Computed values

Task: estimate the r2SCAN on HSE06 geometries result for a substitutional Fe impurity at the Ga site complexed with a substitutional P impurity at the N site in wurtzite GaN [P6₃mc, no. 186] (charge -1, spin 2, about Cs symmetry, nucleus: Ga with 4 N at 1.90 to 1.96 Å, 3.22 Å from the atom with the most spin, mean of 2 alike).
Answer: nuclear quadrupole coupling constant (NQCC) of gallium-69 -12.1 MHz and integrated spin magnetization in the atom's Voronoi volume 0.008 electrons